DFT results

We ran RPBE//rev-vdW-DF2 on BH2OC(CF3)(CHC(CF3)(O)) adsorbed on Cu(111) (remark: the same calculation in rev-vdW-DF2 missed its lab check; some starts fell apart, so it may be short-lived) and found that its adsorption energy E_ads (negative = bound) is 1.78 eV and its E_f vs. BH3(g), H2O(g), CH4(g), HF(g) and H2(g) is 11.82 eV.
We ran r²SCAN+rVV10 on one Xe atom in PSG with a 1:8 P:Si atomic ratio (modeled as Si32P4O74) (transition state at the bottleneck of one cell, in a ring of 11 Si, 1 P and 12 O atoms, centered 2.09 Å from the nearest atom of the unperturbed glass, shortest contact Xe–O 2.76 Å) (remark: the glass is a bond-switching model) and found that its Bader charge on Xe is 0.06 e, its maximum host-atom displacement is 0.90 Å and its deformation energy of the glass is 1.23 eV.
We ran HSE06 on r²SCAN+rVV10 geometries on monoclinic (P21/c) Hf0.5Zr0.5O2 with Ce on 12.5% of the cation sites (clamped to the polar phase's (111) plane at +2% biaxial strain, in its own lowest orientation, one quasi-random Hf14Zr14Ce4O64 cell) (remark: not checked against measurements) and found that its calculated band gap E_g (counting any defect levels) is 4.12 eV.
When an isolated pair of neutral He and Sn atoms (lowest electronic state found) is calculated with scalar-relativistic r²SCAN, the HOMO eigenvalue at an interatomic distance of 1.4 Å is -4.59 eV, the HOMO eigenvalue at an interatomic distance of 1.5 Å is -4.52 eV, the HOMO eigenvalue at an interatomic distance of 1.6 Å is -4.46 eV, the HOMO eigenvalue at an interatomic distance of 1.8 Å is -4.40 eV, the HOMO eigenvalue at an interatomic distance of 2 Å is -4.37 eV and the HOMO eigenvalue at an interatomic distance of 2.2 Å is -4.36 eV.
When the product complex of the gas-phase silylation Nb((CH3)3CN)(N(CH3)2)3 + SiH4 → Nb((CH3)3CN)(N(CH3)2)2(SiH3) + HN(CH3)2 (spin multiplicity 1) is calculated with r²SCAN-D4//ωB97X-D3(BJ) (remark: not checked against measurements), the ΔH(298 K) relative to separated reactants is 13.6 kJ mol⁻¹.
We ran r²SCAN+rVV10 on a Si atom (in Cl4Si2; bonded to 2 Cl and Si, and to Ni of the surface) of reacted Si2Cl6 (split into Cl4Si2 (on Ni and Si) and 2 × Cl (on Si)) on bare NiSi(010), in the setting Pnma, whose b is the shortest axis (coverage 0.89 per nm²) (remark: the thin slab distorts; the surface is metastable, as it has a lower form; other products may be lower) and found that its shortest Si–Cl bond length is 2.07 Å, its maximum bond distance r_max(Si–Cl) is 2.13 Å, its Si–Si bond length is 2.37 Å, its Si(adsorbate)-Ni(surface) bond distance is 2.20 Å and its height above the topmost non-hydrogen atom of the adsorbate-free surface is 2.1 Å.
We ran r²SCAN with semicore states on an O atom (bonded to 1 In and 3 Zn at 1.92 to 2.23 Å) in a-InGaZnO4 (cooling rate 270 K/ps) (quenched, defect-free, sample ID 4) (remark: such values missed their lab check; a learned potential made the glass) and found that its oxygen-17 quadrupolar coupling C_Q is -2.17 MHz.
When 9R Li [R-3m] is calculated with LAK (remark: not checked against measurements), the G/A (ballistic) across (0001) is 0.786 ×10¹⁵ S/m², the G/A (ballistic) across (10-10) is 0.752 ×10¹⁵ S/m², the G/A (ballistic) across (11-20) is 0.777 ×10¹⁵ S/m², the G/A (ballistic) across (10-11) is 0.752 ×10¹⁵ S/m² and the ballistic conductance per area, mean over all planes is 0.759 ×10¹⁵ S/m².
We ran PBE0-D3(BJ)//ωB97X-D3(BJ) on the gas-phase electron-impact dissociative ionization e + SeCl(NH2) → Se(NH2)⁺ + Cl + 2e (remark: not checked against measurements) and found that its 0 K thermochemical threshold energy is 11.19 eV.
When Sc on C's site in 3C-SiC [F-43m] (charge +3, Sc relaxed off the site, like an interstitial beside a vacancy) is calculated with PBEsol (remark: from a small supercell, whose images affect the defect strongly), the Sc–Si distance for the 2 nearest Si atoms among the neighbors of Sc and of its initial site is 2.33 Å, the k_stretch(Sc–Si) for the 2 nearest Si neighbouring Sc or its starting site is 13.2 eV/Å², the Sc–C distance for the 4 nearest C atoms among the neighbors of Sc and of its initial site is 2.44 Å, the k_stretch(Sc–C) for the 4 nearest C neighbouring Sc or its starting site is 1.9 eV/Å², the scandium–silicon separation for the 3rd to 4th closest Si atoms in the combined coordination environment of Sc and its starting site is 2.78 Å and the Sc–Si stretching force constant for the 3rd to 4th nearest Si among the neighbors of Sc and of its initial site is 4.4 eV/Å².
When Lu2Au2In [P4/mbm] (r2SCAN structure) is calculated with r2SCAN, the ρ₀λ product along a (constant mean free path approximation) is 26.0 ×10⁻¹⁶ Ω m², the ρ₀λ product along c (constant mean free path approximation) is 8.89 ×10⁻¹⁶ Ω m² and the ρ·λ (constant-MFP model, with ρ taken as 3/Tr σ) is 15.8 ×10⁻¹⁶ Ω m².
We ran HSE06 on interstitial C in zincblende gallium arsenide (charge +1, spin 1/2, about C2v symmetry, nucleus: Ga with 1 C at 1.90 Å and 2 As at 2.36 Å, 1.9 Å from the atom with the most spin) (remark: the isotropic part lacks core polarization) and found that its A_iso(⁶⁹Ga) is -122 MHz and its axial hyperfine coupling constant b of ⁶⁹Ga (with A∥ = a + 2b) is -1.57 MHz.
When the gas-phase reaction TaO(NH2)3 → TaO(NH2)2 + NH2 is calculated with a collision-limit estimate on CCSD(T)//PBE0-D3(BJ) (remark: not checked against measurements; a structure keeps a stray imaginary mode), the upper bound on log10(k∞/s⁻¹) at 200 °C is -28.5, the upper bound on log10(k∞/s⁻¹) at 300 °C is -20.4 and the upper bound on log10(k∞/s⁻¹) at 400 °C is -14.8.
We ran transition-state theory on RPBE//r²SCAN+rVV10 on the reaction GeH3* → GeH* + H2(g) (elimination from an adsorbed fragment; the group's H leaves with one of its own H atoms) at the two atoms of one dimer (Si-GeH3 and Si-H) on otherwise H-terminated Si(001)-(2×1) (surface supercell of 2.36 nm²) (remark: not checked against measurements; a higher saddle may lie on the way; the surface rearranged as it relaxed) and found that its log10 of the rate constant in s⁻¹ at 400 °C is 1.5, its log10 of the rate constant in s⁻¹ at 600 °C is 4.1, its log10 of the rate constant in s⁻¹ at 800 °C is 5.8 and its log10 of the rate constant in s⁻¹ at 1000 °C is 7.0.
We ran RPBE//rev-vdW-DF2 on the reaction 3/4 WSi2(s) + WOF4(g) → 1/2 SiO2(s) + 7/4 W(s) + SiF4(g) (remark: this method missed its lab check, putting depositions too far uphill) and found that its ΔE_rxn (electronic) is -3.41 eV, its ΔG at 200 °C with each gas at 1 bar is -3.19 eV, its ΔG at 300 °C with each gas at 1 bar is -3.15 eV and its ΔG at 400 °C with each gas at 1 bar is -3.12 eV.
We ran optB88-vdW on rev-vdW-DF2 geometries on an ordered monolayer of the carboxylic acid C3H6O2 (R-COOH → RCOO* + ½ H2, R = ethyl) on adsorbate-free Ru(0001) surface (3.97 molecules per square nanometre, with 1 in the computational cell) (remark: this kind of calculation missed its lab check; such changes were mostly too negative; noisy by about 0.05 eV) and found that its work-function modification Δϕ due to the coating is -1.60 eV.
We ran ωB97X-D3(BJ) on the gas-phase abstraction Mo(N(CH3)2)4 + H → Mo(CH3NCH2)(N(CH3)2)3 + H2 and found that its reaction entropy ΔS_r (298 K, 1 bar) is 23.9 J/(mol K) and its change in zero-point energy on reaction is -2.6 kJ mol⁻¹.
We ran scalar-relativistic MP2 on an isolated neutral Ag–Au atom pair (lowest electronic state found, head-on collision, vs. center-of-mass energy) (remark: not checked against measurements) and found that its minimum interatomic separation R_min in a collision at 1 eV is 1.975 Å, its minimum interatomic separation R_min in a collision at 3 eV is 1.893 Å, its minimum interatomic separation R_min in a collision at 10 eV is 1.729 Å, its minimum interatomic separation R_min in a collision at 30 eV is 1.518 Å, its minimum interatomic separation R_min in a collision at 100 eV is 1.251 Å and its minimum interatomic separation R_min in a collision at 300 eV is 0.997 Å.
We ran RPBE//rev-vdW-DF2 on the reaction Al(CH3CH(CH2)CH3)2(iPr-amd)* → Al(CH3CH(CH2)CH3)2* + iPr-amd* on Al/Ni-terminated NiAl(110) (iPr-amd: N,N'-diisopropylacetamidinate) (remark: this method puts whole depositions too far uphill) and found that its reaction energy for separately adsorbed reactants and products is 0.46 eV.
We ran r²SCAN+rVV10//rev-vdW-DF2 on N2H4 adsorbed on Mo(110) precovered with 6.2 Br per nm² (1.12 nm² cell) (remark: the same calculation in rev-vdW-DF2 missed its lab check on clean surfaces) and found that its adsorption energy E_ads (negative = bound) is -1.63 eV and its adsorption energy difference from the bare surface (positive if weaker) is 0.25 eV.
When a surface Ta atom (bonded to 5 N, and to N of the adsorbate; 0.5 Å below the adsorbate-free surface's top heavy atom) beside reacted SiMe3(NMe2) (split into C3H9Si (on N) and C2H6N (on Ta)) on bare cubic TaN(100), distorted (coverage 0.65 per nm²) is calculated with RPBE ΔSCF on r²SCAN+rVV10 geometries (remark: its lab check passed, but had no case like this; the thin slab distorts; the surface is metastable, as it has a lower form; the slab is probably too thin, so it may be 0.4 eV off; its calibration, in a metal, may not carry over; other products may be lower), the BE(Ta 4f7/2) relative to the Fermi edge with single-line experimental calibration is 23.72 eV.
When the gas-phase dissociation Ti(vinyl)(OMe)3 → Ti(OMe)3 + C2H3 is calculated with r²SCAN-D4//ωB97X-D3(BJ) (remark: not checked against measurements), the bond strength (BDE, 0 K) is 2.77 eV.
We ran a collision-limit estimate on ωB97M(2)//PBE0-D3(BJ) on the gas-phase reaction RuH2(PF3)4 → RuH2(PF3)3 + PF3 (remark: not checked against measurements) and found that its upper bound on log10(k∞/s⁻¹) at 200 °C is -3.2, its upper bound on log10(k∞/s⁻¹) at 300 °C is 0.7 and its upper bound on log10(k∞/s⁻¹) at 400 °C is 3.4.
We ran r2SCAN on the BCC Mo(110)/FCC Cu(111) contact with 7.8 × 10¹⁴ atoms/cm² of interfacial fluorine (stack given from the bottom upwards, 11:14 matched surface cells, coherency strain up to 1.7%, azimuthal misorientation 4° between successive crystals' close-packed rows) (remark: an idealized interface) and found that its net Bader charge of the F normalized to interface area is -5.6 e/nm².
We ran RPBE on r²SCAN geometries on Co incorporated on the Si sublattice in hexagonal tantalum disilicide [P6_222] (remark: not checked against measurements) and found that its dissolution energy of Co with elemental bulk Co and Si as reference states is 0.81 eV.
We ran HSE06 on orthorhombic Sc6Pb5 [Ibam] (r²SCAN geometry, c < a < b setting) and found that its mean Fermi velocity v_F is 2.88 ×10⁵ m/s.
We ran r²SCAN ΔSCF on an In atom (neighbours O at 2.13, 2.22, 2.24, 2.27 and 2.48 Å; H at 1.74 Å; nearest metal Zn at 3.16 Å; 1.74 Å from the defect) at interstitial H (charge -1; as H on metal; nearest metals In at 1.7 Å, In at 3.1 Å, In at 3.3 Å, Ga at 3.6 Å and Zn at 3.7 Å) in amorphous InGaZnO_x (In/Ga/Zn molar ratio 3/1/2) (remark: not checked against measurements; a learned potential made the glass; usually not the lowest form at this charge; without the cell's charged background, about 0.2 eV higher per unit of positive charge) and found that its indium 3d core-level binding energy minus its mean value in the film without defects is -0.21 eV.
When Li on free-standing 1L h-BN with a V_B under +2% biaxial strain (tensile) (relaxed adsorption geometry) is calculated with r²SCAN+rVV10 (remark: this method missed its lab check), the distance of the atom from the monolayer mid-plane is 1.24 Å.
When layered h-AlN (constrained flat) with 25% In on the cation sublattice and the dopants successively filling adjacent c-planes (no applied stress or strain, modeled with an Al36In12N48 cell) is calculated with HSE06 on r²SCAN+rVV10 geometries (remark: not checked against measurements), the valence band edge relative to the wurtzite VBM, with levels aligned at the anions is -0.30 eV and the lowest unoccupied level relative to that of the wurtzite phase, aligned at the anions is 0.61 eV.
When the sublimation 1/4 Zn4(dmae)4(Me)4(s) → ZnC5H13NO(g) (crystalline molecular solid, P42/n symmetry, primitive-cell Z = 2) is calculated with rev-vdW-DF2 (remark: this method missed its lab check on differences between like compounds; this functional's sublimation energies depend on the pseudopotentials), the energy of sublimation in the static-lattice approximation is 125.3 kJ mol⁻¹ and the latent heat of sublimation at 298 K is 120.6 kJ mol⁻¹.
We ran LAK on r²SCAN geometries on an O atom (bonded to 1 Ga and 2 Zn; 2.94 Å from the defect) at interstitial H (charge +1; as a hydroxyl; nearest metals Zn at 2.4 Å, Zn at 2.4 Å, Zn at 2.5 Å, Ga at 2.6 Å and Ga at 2.7 Å) in amorphous GaZnO_x (Ga/Zn = 1/1) (remark: such values missed their lab check; a learned potential made the glass; includes a lasting rearrangement of the glass) and found that its oxygen-17 quadrupolar coupling C_Q is 4.85 MHz.
We ran r²SCAN+rVV10 on paired Y_Zr and V_O at the 180° DW on (010) in o-ZrO2 (Pca2_1) (defect complex of charge +1 at (0, 0, 0) and (-0.25, -0.25, 0.25) in the paraelectric parent cell, 3-coordinated O site, one per 54 Å² of wall, tetragonal pattern unreversed, polar layers unshifted, oxygen staying within its cation tetrahedron as the wall advances) (remark: not checked against measurements; the wall slides freely from some places; only estimated from the clean wall's barrier; uncorrected for its images' field, which can attract the wall) and found that its overall DW propagation barrier across the defect site (easier direction) is 1.175 eV and its overall energy barrier for the domain wall to pass the defect, harder direction is 1.208 eV.